Calculated properties

alpha-FASnI3 (Amm2) was studied in r2SCAN+rVV10, where its energy of formation equals -0.4 eV/atom.
lithium hexafluoromanganate(IV) (P321) was studied in r2SCAN+U, where its energy of formation equals -2.9 eV/atom.
Within r2SCAN+D4, yttrium iodide (R-3) is found to have an energy of formation of -1.6 eV/atom. Experimentally, YI3 (R-3) has a formation enthalpy of -599.5 kJ/mol (BiI3 type).
Zn2Ti3O8 (C2/m) was studied in DFT (r2SCAN), where its energy of formation equals -2.8 eV/atom.
K2CdSiTe4 (I-42m) was studied in r2SCAN+rVV10, where its energy of formation equals -0.7 eV/atom.
Tl4ZnCl6 (R-3c) was studied in r2SCAN+rVV10, where its energy of formation equals -1.3 eV/atom.
Within rev-vdW-DF2, HfIrTe (F-43m) is found to have an energy of formation of -0.4 eV/atom.
Within DFT (r2SCAN), KCuS2 (Cmcm) is found to have an energy of formation of -0.7 eV/atom.